Computed values

An O atom (bonded to 2 In and 2 Ga; 3.87 Å from the defect) at interstitial H (charge +1; as a hydroxyl; nearest metals Ga at 2.5 Å, Ga at 2.5 Å, In at 2.6 Å, Ga at 2.9 Å and Ga at 3.3 Å) in a-In–Ga–Zn–O with cation ratio In:Ga:Zn = 1:2:1 was studied in HSE06 on r2SCAN geometries (remark: such values missed their lab check; a learned potential made the glass), where its quadrupole coupling C_Q of ¹⁷O equals 3.24 MHz.